Simulation summary

ωB97X-D3(BJ) predicts that the gas-phase protolysis Ir(EtCp)(chd) + HCOOH → Ir(HCOO)(chd) + EtCpH (EtCpH: 1-ethylcyclopentadiene, chd: 1,3-cyclohexadiene) has a r(Ir–C) of the reacting bond in the first reactant of 2.19 Å, a Mayer bond order in reactant 1 of the Ir–C bond involved in the reaction of 2.12, a Hirshfeld stockholder charge of the first reactant's iridium atom of 0.15 e, a r(H-O) for the reacting bond of reactant 2 of 0.97 Å and a MBO of the reacting H–O bond in reactant 2 of 0.95.

LAK + Boltzmann transport with a constant mean free path gives TaPt2 in Cmcm (r2SCAN structure, axes c < b < a) (remark: the same calculation in r2SCAN missed its lab check) an apparent Hall density at T = 295 K based on the magnitude of the average RH of 5.08 ×10²² cm⁻³ and a ratio of Hall mobility to mean free path (in nm) at 295 K of 0.763 cm2/V·s.

ωB97M-V/SMD//B3LYP-D4 gives the wet-etch step in which aqueous H2O2 breaks the Si-O bond of the SiO2 cluster model Si(OH)3-OSiH3 while keeping its own O-O bond (3 further explicit waters, etchant at 1 mol/L, associative path) (remark: this method missed its lab check) a Gibbs free energy of the reactant complex relative to the separated reactants at 25 °C of 20.3 kJ mol⁻¹, a free energy of the adduct intermediate relative to the isolated reactants at 25 °C of 78.9 kJ mol⁻¹, a ΔG(TS2, Si–O cleavage + H transfer) vs. separated reactants at 25 °C of 89.8 kJ mol⁻¹ and a product-complex free energy at 25 °C, referenced to the free reactants of 46.7 kJ mol⁻¹.

r2SCAN on r2SCAN+rVV10 geometries gives a C atom (in C5H4N; bonded to N and C, and to O of the surface) of reacted pyridine (split into C5H4N (on Ir and O) and H (on Ir)) on Ir(111)-(2×2) with 0.25 ML of O in fcc sites (coverage 0.98 per nm²) (remark: other products may be lower) a ground-state QTAIM charge of C of 1.20 e, a Q_Bader of C (final state, incl. core-hole charge) of -0.05 e and a gain in QTAIM electron population of the adsorbate due to the core hole (exaggerates the charge transfer) of 1.17.

HSE06 on r2SCAN geometries gives a Ga atom (bonded to 5 O; 3.87 Å from the defect) at an O vacancy holding one H (charge -1; as H on metal; the missing O was bonded to 1 In, 1 Ga and 2 Zn; nearest metals Zn at 1.9 Å, Ga at 1.9 Å, In at 2.3 Å, Zn at 2.4 Å and Ga at 3.5 Å) in low-density amorphous InGaZnO4 (5.53 g/cm³) (remark: such values missed their lab check; a learned potential made the glass; it may ionize in a larger cell; metals trap two of the electrons, and in HSE06 such forms are almost never as stable as charge +1; the sign means little, as η is near 1) a ⁷¹Ga NMR quadrupolar coupling parameter C_Q of 15.1 MHz.

r2SCAN+rVV10 predicts that SnMe4 adsorbed on hydroxylated α-Al2O3(0001), with 15.3 bridging OH per nm² (coverage 0.73 per nm², intact) has a net QTAIM charge of the adsorbate of 0.00 e and a change in vacuum level on adsorption of 0.02 eV.

PBE0-D3(BJ)//ωB97X-D3(BJ) gives the gas-phase dissociative electron attachment e⁻ + Ga(CH2tBu)Cl2 → Ga(CH2tBu)Cl⁻ + Cl (remark: not checked against measurements) an Eth (thermochemical, 0 K) of 2.52 eV.

harmonic transition-state theory on optB88-vdW//rev-vdW-DF2 predicts that cyclo[C(C(C)(CH2))CCC(CH3)(O)CHCH](ads) + O(ads) → cyclo[C(C(C)(CH))CCC(CH3)(O)CHCH](ads) + OH(ads) on Ru(10-11) (remark: the same calculation in rev-vdW-DF2 missed its lab check on barriers) has a log10 k_fwd (s⁻¹ per site, unit coverages) at 200 °C of -5.1, a log10 k_fwd (s⁻¹ per site, unit coverages) at 300 °C of -1.9, a log10 k_fwd (s⁻¹ per site, unit coverages) at 400 °C of 0.4 and a log10 of the reverse rate coefficient in s⁻¹ per surface site at 300 °C, for unit coverages of the reacting species of 3.9.

HSE06 on r2SCAN geometries predicts that a Zn atom (bonded to 4 O; 3.75 Å from the defect) at an O vacancy (charge +2; the missing O was bonded to 1 In and 2 Zn; nearest metals In at 2.3 Å, Zn at 2.6 Å, Zn at 2.9 Å, Zn at 2.9 Å and Zn at 3.1 Å) in In-Ga-Zn oxide (amorphous, 1:3:6 metal atomic ratio) (remark: such values missed their lab check; a learned potential made the glass) has a ⁶⁷Zn quadrupole coupling constant (C_Q) of 17.5 MHz.

DD-RSH-CAM gives Mg(i) in ferroelectric LiNbO3 (remark: a lower state may be missing; the guest may have taken a host atom's site; this method missed its lab check on levels) a PL FWHM (300 K, hole capture, initial charge +1) of 0.73 eV.

DFT-HSE06 gives interstitial oxygen in amorphous indium gallium zinc oxide (In:Ga:Zn = 1:3:2) (at a site where it rests at charge 0 as a peroxide ion, with O bonded to Ga at 1.96 Å, Zn at 2.13 Å, and O bonded to Ga at 1.94 Å, Ga at 2.19 Å) (remark: a learned potential made the glass; not checked against measurements, and a related check on crystals missed; a single hole may be bound too weakly; one site in one model) an effective Hubbard correlation energy U of the defect of -1.06 eV.

r2SCAN+rVV10 predicts that the reaction P=O + NH3 → P(NH2)-OH of one molecule with one P=O bond in B/P co-doped amorphous silica (3 B and 2 P per 14 Si, Si28B6P4O75 supercell) (at one 1.45 Å bond picked as typical, with the attacked P bonded to O at 1.45, O at 1.56, O at 1.56 and O at 1.58 Å, and the double bond's O to 1 P) (remark: this method missed its lab check on reaction energies; the glass is a bond-switching model) has an energy of reaction from the separated gas molecule and glass, negative when energetically favored of 0.66 eV.

scalar-relativistic MP2 predicts that an isolated pair of neutral P and Ca atoms (lowest electronic state found, head-on collision, by centre-of-mass energy) (remark: not checked against measurements) has a classical turning point at 1000 eV of 0.441 Å and a classical turning point at 3000 eV of 0.2825 Å.

rev-vdW-DF2 predicts that the surface reaction CH3OH* + Br* ⟶ CH3O* + HBr* on the Mo(110) slab has an O-H bond length in the transition state (breaking bond) of 2.17 Å, a length of the forming H-Br bond in the transition state of 1.50 Å, an absolute value of the transition-state imaginary frequency, frozen slab of 205 cm⁻¹, a total net Bader charge of the adsorbed species in the TS geometry of -0.70 e and a zero-point energy correction to the forward activation energy of -0.17 eV.

r2SCAN+rVV10 gives a surface N atom (bonded to H and Si, and to Si of the adsorbate; 0.2 Å below the adsorbate-free surface's top heavy atom) beside reacted SiF4 (split into F3Si (on N) and F (on Si)) on amorphous Si3N4 with areal densities of 4.3 × 10¹⁴ NH2/cm² and 4.3 × 10¹⁴ NH/cm² (coverage 0.86 per nm²) (remark: one small patch, and a learned potential made the glass; the surface is metastable, as it has a lower form; other products may be lower) a bonded N–H distance of 1.01 Å, a bonded N–Si distance of 1.73 Å and a N–Si bond length to the adsorbate of 1.67 Å.

harmonic transition-state theory on RPBE//rev-vdW-DF2 predicts that CNH2_ad → CNH_ad + H_ad on δ-Ni2Si (100) (Ni-terminated, axes b < a < c) has a log10 kf(200 °C) in s⁻¹ of 6.0, a log10 kf(300 °C) in s⁻¹ of 7.4, a log10 kf(400 °C) in s⁻¹ of 8.4 and a log10 of the reverse rate coefficient in s⁻¹ per surface site at 300 °C, for unit coverages of the reacting species of 2.6.

LDA on r2SCAN+rVV10 geometries gives an unsupported 12-cation-layer (011) slab cleaved from ferroelectric o-Hf0.5Zr0.5O2 (Pca21) (polar axis c, Hf and Zr in alternate planes, bare, faces named by its polarization as cut) (remark: not checked against measurements) a bulk energy difference ΔE, parent phase minus monoclinic (P21/c) phase of 43.3 meV per cation.

ωB97M-V//ωB97X-D3(BJ) predicts that the dissociation of rearranged ZrH2Cl2⁺ into ZrHCl2 and H⁺ in the gas phase (remark: not checked against measurements) has a reaction energy for dissociation at 0 K of 8.02 eV.

r2SCAN+rVV10 predicts that H2 adsorbed on amorphous SiO2 with 4.1 OH per nm², carrying the product of O-H* + Mo(C6H6)2 → O-Mo(C6H6)(C6H6·H)* (1.45 nm² cell) (remark: one patch of a glass that a learned potential made; the precursor's own reaction is doubtful; the slab has a lower form) has a closest-contact distance r_min from adsorbate H to surface H of 2.26 Å and a Q_Bader(adsorbate) of 0.00 e.

r2SCAN+rVV10 predicts that Ru adatom on a free-standing 1T-HfS2 monolayer with a nearest-neighbour S divacancy across the layer, one vacancy in the top and one in the bottom face (remark: not checked against measurements; leaving the opening costs more) has a ΔE‡ for passage through the sheet, relative to the landing site of 1.66 eV.

DFT-r2SCAN predicts that halite-structured GaN with a cation-site Mg occupancy of 2.08% and an anion-site O occupancy of 2.08% (stress-free, one quasi-random Ga47MgN47O cell) (remark: not checked against measurements) has an a-axis length of 4.220 Å.

DFT-r2SCAN predicts that Te on O's site in monoclinic HfO2 in P21/c (on the O site with 3 Hf neighbours at a mean 2.08 Å, net spin 0 μB at charge 0 and 1 μB at charge -1) (remark: such values missed their lab check) has a Franck–Condon shift dFC in charge state 0, from the geometry of charge state -1 of 0.80 eV, a Huang–Rhys S of the final charge state 0 after a vertical transition at the geometry of charge state -1 of 22, an accepting-mode phonon energy ħΩ for charge state 0, along the 0/-1 configuration coordinate of 28 meV and an accepting-mode phonon energy ħΩ for charge state -1, along the 0/-1 configuration coordinate of 23 meV.

r2SCAN+rVV10 predicts that the band of the symmetric Ge-H stretch of GeH3 bonded to Si (one mode per cell) at the reacting site after the step Ge2H6(g) → GeH3* + GeH3* (at neighbouring atoms of two dimers in one row (bare Si and bare Ge)) on otherwise H-terminated Si(001)-2×1 (2.4 nm² cell) (remark: the product may have lower forms) has an average length of the stretching bonds of 1.529 Å and a Cartesian force constant of the bonded pair projected onto the bond axis of 15.7 eV/Å².

DFT-r2SCAN predicts that polar orthorhombic (Pca21) ZrO2 with Pb on 3.12% of the cation sites and compensating vacancies on 1.56% of the O sites (stress-free, one quasi-random Zr31PbO63 cell, uniform polarization reversal with the polar and spacer layers swapping roles) (remark: not checked against measurements) has a polarisation switching barrier of 47.1 meV per formula unit, an energy difference between the reversed and initial states at fixed dopant positions of 24.2 meV per formula unit and a Psp (half the switching charge along c) of 47.1 μC cm⁻².